DFT results

At the G0W0 with the Bethe-Salpeter equation (from r²SCAN) level, Sr4CdO5 (I4/m) shows a lowest direct exciton energy (G0W0+BSE) of 3.98 eV and a calculated binding energy of the exciton associated with the optical gap of 0.36 eV.
At the G0W0 with the Bethe-Salpeter equation (from r²SCAN) level, NaLuS2 (No. 166) shows a lowest direct exciton energy (G0W0+BSE) of 4.57 eV and a calculated binding energy of the exciton associated with the optical gap of 0.49 eV.
At the G0W0 with the Bethe-Salpeter equation (from r²SCAN) level, Te2SeO7 (Pmn21) shows a lowest direct exciton energy (G0W0+BSE) of 4.64 eV and a calculated binding energy of the exciton associated with the optical gap of 0.66 eV.
According to G0W0 with the Wannier-Mott model (from r²SCAN), Cd2BeO3 (No. 36) (remark: with the binding by the Wannier-Mott model) has a lowest direct exciton energy (G0W0+BSE) of 2.56 eV.
At the G0W0 with the Bethe-Salpeter equation (from r²SCAN) level, Ca2Ge3O8 (No. 12) shows a lowest direct exciton energy (G0W0+BSE) of 5.72 eV and a calculated binding energy of the exciton associated with the optical gap of 0.47 eV.
At the G0W0 with the Bethe-Salpeter equation (from r²SCAN) level, Cs2Li2TiO4 (No. 2) shows a lowest direct exciton energy (G0W0+BSE) of 5.29 eV and a calculated binding energy of the exciton associated with the optical gap of 1.34 eV.
At the G0W0 with the Bethe-Salpeter equation (from r²SCAN) level, Sc6WO12 (R-3) shows a lowest direct exciton energy (G0W0+BSE) of 4.03 eV and a calculated binding energy of the exciton associated with the optical gap of 1.22 eV.
According to G0W0 with the Bethe-Salpeter equation (from r²SCAN), MgPtO3 (No. 148) has a lowest direct exciton energy (G0W0+BSE) of 3.02 eV and a calculated binding energy of the exciton associated with the optical gap of 1.13 eV.
At the G0W0 with the Bethe-Salpeter equation (from r²SCAN) level, pyrochlore Y2Ge2O7 (Fd-3m) shows a lowest direct exciton energy (G0W0+BSE) of 5.74 eV and a calculated binding energy of the exciton associated with the optical gap of 0.26 eV.
According to G0W0 with the Bethe-Salpeter equation (from r²SCAN), TeSO4 (No. 9) has a lowest direct exciton energy (G0W0+BSE) of 4.69 eV and a calculated binding energy of the exciton associated with the optical gap of 0.62 eV.